{"formula": "CaMgSi", "sg": "P4/nmm", "xc": "r2SCAN with independent particles and G0W0's gap, where absorption reaches 1 per μm", "remark": "by direct transitions alone, 0.11 eV above the indirect gap", "optical absorption edge taken at α = 1 μm⁻¹ [eV]": 0.72}
{"formula": "ordered K0.5Na2.5As", "sg": "R-3m", "xc": "an independent-particle absorption spectrum (r2SCAN, shifted to HSE06's gap)", "optical absorption edge taken at α = 1 μm⁻¹ [eV]": 1.07, "high-frequency dielectric constant ε_∞ in the independent-particle approximation": 7.28, "spread of the absorption onset energy E_onset between polarisations [eV]": 0.01, "calculated optical absorption edge minus bandgap [eV]": 0.04}
{"formula": "beta-silicon nitride", "sg": "P63/m", "xc": "r2SCAN+rVV10 with independent particles and HSE06's gap, where absorption reaches 1 per μm", "remark": "by direct transitions alone, 0.78 eV above the indirect gap", "optical absorption edge taken at α = 1 μm⁻¹ [eV]": 6.56}
{"formula": "tungsten oxytrichloride (WOCl3)", "sg": "Imm2", "xc": "an independent-particle absorption spectrum (r2SCAN+D4, shifted to HSE06's gap)", "optical absorption edge taken at α = 1 μm⁻¹ [eV]": 1.61, "high-frequency dielectric constant ε_∞ in the independent-particle approximation": 5.57, "zero-frequency birefringence at the independent-particle level": 0.510, "independent-particle refractive index in the long-wavelength limit": 2.36, "calculated optical absorption edge minus bandgap [eV]": 0.17}
{"formula": "F6HgSn", "sg": "R-3", "xc": "r2SCAN with independent particles and HSE06's gap, where absorption reaches 1 per μm", "remark": "1.01 eV above the gap", "optical absorption edge taken at α = 1 μm⁻¹ [eV]": 5.52}
{"formula": "LuOPZn", "sg": "R-3m", "xc": "r2SCAN with independent particles and r2SCAN's gap, where absorption reaches 1 per μm", "remark": "by direct transitions alone, 1.10 eV above the indirect gap", "optical absorption edge taken at α = 1 μm⁻¹ [eV]": 2.41}
{"formula": "Nowotny–Juza AsLiMg", "xc": "r2SCAN+rVV10 with independent particles and r2SCAN+rVV10's gap, where absorption reaches 1 per μm", "remark": "by direct transitions alone, 0.71 eV above the indirect gap", "optical absorption edge taken at α = 1 μm⁻¹ [eV]": 2.42}
{"formula": "CsLuCdTe2Se", "sg": "Cmcm", "xc": "r2SCAN+rVV10 with independent particles and r2SCAN+rVV10's gap, where absorption reaches 1 per μm", "optical absorption edge taken at α = 1 μm⁻¹ [eV]": 2.10}